Calculated properties

cassiterite (SnO2), zinc at the tin position neighboring gallium at the tin position, charge -2, spin 1/2, about Cs symmetry, nucleus: Zn with 6 O at 2.04 to 2.29 Å, part of the defect, 2.29 Å from the atom with the most spin
functional: DFT-HSE06
remark: the isotropic part lacks core polarization
⁶⁷Zn Fermi contact parameter a: -5.21 MHz
⁶⁷Zn anisotropic hyperfine constant b (A∥ = a + 2b): -0.22 MHz

InGaZnO4 in P2/m, technetium at the gallium position, Ga and Zn ordered in rows, charge 0, spin 2, about Cs symmetry, nucleus: Zn with 4 O at 1.97 to 2.03 Å, 3.14 Å from the atom with the most spin, mean of 2 alike
functional: DFT-HSE06
remark: the isotropic part lacks core polarization
⁶⁷Zn Fermi contact parameter a: 2.52 MHz
⁶⁷Zn anisotropic hyperfine constant b (A∥ = a + 2b): 0.16 MHz

wurtzite ZnO, chromium at the zinc position, charge +1, spin 3/2, about Cs symmetry, nucleus: Zn with 4 O at 1.95 to 1.99 Å, 3.32 Å from the atom with the most spin, mean of 2 alike
functional: DD-PBE0 on HSE06 geometries
remark: the isotropic part lacks core polarization
⁶⁷Zn Fermi contact parameter a: 3.18 MHz
⁶⁷Zn anisotropic hyperfine constant b (A∥ = a + 2b): 0.23 MHz

cubic In2O3, zinc at the indium position neighboring tin at the indium position, charge +1, spin 1/2, on the In site with 6 O at a mean 2.19 Å and the In site with 6 O at a mean 2.19 Å, about C1 symmetry, nucleus: Zn with 4 O at 2.01 to 2.15 Å, part of the defect, 2.63 Å from the atom with the most spin
functional: r²SCAN on HSE06 geometries
remark: a lower, rearranged state exists; the isotropic part lacks core polarization
⁶⁷Zn Fermi contact parameter a: -19.3 MHz
⁶⁷Zn anisotropic hyperfine constant b (A∥ = a + 2b): 2.15 MHz

monoclinic Ga2O3, zinc at the gallium position neighboring nitrogen at the oxygen position, charge +2, spin 1, on the Ga site with 4 O at a mean 1.84 Å and the O site with 3 Ga at a mean 1.91 Å, about C1 symmetry, nucleus: Zn with 3 O at 1.85 to 1.91 Å and 1 N at 2.20 Å, part of the defect, 2.2 Å from the atom with the most spin
functional: DFT-HSE06
remark: the ground state is unsure; the isotropic part lacks core polarization
⁶⁷Zn Fermi contact parameter a: -6.01 MHz
⁶⁷Zn anisotropic hyperfine constant b (A∥ = a + 2b): 2.79 MHz